Computed values

* (001)-oriented Tl2ZrBr6 surface (space group C2/m), d_slab = 12.2 Å: LAK CBM depth below vacuum 3.9 eV
* (10-10)-oriented AgCuF6 surface (space group R-3), d_slab = 4.5 Å: HISS CBM depth below vacuum 8.1 eV
* (010)-oriented CdZn3S3Te surface (space group Cm), d_slab = 7.9 Å: PBEsol CBM depth below vacuum 3.7 eV
* (110)-oriented La2AuP2O surface (space group C2/m), d_slab = 8.0 Å: MS1 CBM depth below vacuum 2.4 eV
* (010)-oriented Sr3Cd2P4 surface (space group C2/m), d_slab = 6.4 Å: PBEsol (remark: doubtful: the cells may differ in a second way, such as a distortion that only some of them made, so their differences needn't come from the stated change) CBM depth below vacuum 3.3 eV
* (11-20)-oriented KGeO6I surface (space group P312), d_slab = 5.0 Å: r2SCAN CBM depth below vacuum 4.5 eV
* (100)-oriented Ga5N2P3 surface (space group Imm2), d_slab = 3.6 Å: r2SCAN CBM depth below vacuum 3.5 eV
* K2MnH6 (space group Fm-3m), (110) surface, 11.4 Å film: r2SCAN CBM depth below vacuum 2.8 eV
* CuFe2S3 (space group Pnma), (010) surface, 9.6 Å film: HSE06 (remark: doubtful) CBM depth below vacuum 5.2 eV
* Hf3PtS8, 2D form: HISS CBM depth below vacuum 4.9 eV
* (110)-oriented Rb2MgCdF6 surface (space group Fm-3m), d_slab = 6.0 Å: HSE06 CBM depth below vacuum 2.9 eV
* LiBC (space group P63/mmc), (11-20) surface, 4.1 Å film: PBEsol CBM depth below vacuum 3.8 eV